Calculated properties

Task: estimate the r²SCAN+rVV10 result for (diisopropylamino)silane adsorbed on a full inhibitor layer of (dimethylamino)trimethylsilane (bound by SiMe3(NMe2) → SiC5H14N* + ½ H2; 1.9 per nm²) on Ru(0001) (clean surface) (supercell area of 1.57 nm²).
Answer: smallest adsorbate–inhibitor H–H separation 2.23 Å, height of the precursor Si atom above the topmost heavy atom of the undisturbed layer 1.5 Å and total Bader charge of the adsorbed molecule 0.00 e